First-principles data

trirutile V2WO6 | r2SCAN+U | energy of formation: -2.4 eV/atom
NaGeB3 [No. 166] | r2SCAN | energy of formation: -0.1 eV/atom
Ba7Ca2Si12O15(CN2)6N8 [No. 1] | PBE0 | energy of formation: -1.8 eV/atom
Fr2ZrO3 [No. 64] | PBEsol | energy of formation: -2.4 eV/atom
pyrochlore Lu2Ge2O7 [Fd-3m] | HSE06 | energy of formation: -2.7 eV/atom
HfMn6GaSn5 [No. 187] | r2SCAN | energy of formation: -0.1 eV/atom
Ag4AsSe4I [No. 82] | r2SCAN | energy of formation: -0.2 eV/atom
TaOBr2 [Pmmn] | vdW-DF-cx | energy of formation: -1.6 eV/atom
Cs2MgTiSi2 [No. 115] | r2SCAN | energy of formation: -0.1 eV/atom
BaPbNbVO6 [No. 216] | r2SCAN | energy of formation: -2.7 eV/atom
Mg11Zn(NO3)2(OH)14F8 [No. 1] | r2SCAN+rVV10 | energy of formation: -2.1 eV/atom
MnSiN2 [No. 92] | r2SCAN | energy of formation: -1.0 eV/atom
Ni3Be2Zn [No. 123] | r2SCAN | energy of formation: -0.4 eV/atom
LiB12 [No. 166] | r2SCAN | energy of formation: 0.0 eV/atom
Cu3OF4 [No. 15] | HSE06 | energy of formation: -1.6 eV/atom
HfN [No. 194] | PBEsol | energy of formation: -1.9 eV/atom; vs experiment: HfN (B1, Fm-3m): formation enthalpy -88.2 kcal/mol (298 K)
CuNiV2O7 [P21/c] | r2SCAN | energy of formation: -2.0 eV/atom
NiTiTe2 [No. 164], treated as non-magnetic | r2SCAN | energy of formation: -0.5 eV/atom
λ-Ta2O5 [Pbam] | r2SCANh | energy of formation: -3.1 eV/atom; vs experiment: Ta2O5 (β, orthorhombic): formation enthalpy -2047.3 kJ/mol
Mg2HfTiO6 [R3] | r2SCAN | energy of formation: -3.3 eV/atom
Be6BC2 [No. 71] | r2SCAN | energy of formation: -0.1 eV/atom
Na2GeS3 [Cmc21] | r2SCAN | energy of formation: -1.0 eV/atom
IrAsSe [Pca21], no spin | r2SCAN+rVV10 | energy of formation: -0.6 eV/atom
La2SnTe7 [No. 65] | vdW-DF-cx | energy of formation: -0.9 eV/atom